First-principles data

[r2SCAN+rVV10] monoclinic Ge1 In1 Se3 Tl1 in P2₁/m: mean atomic volume = 27.2 Å³ per atom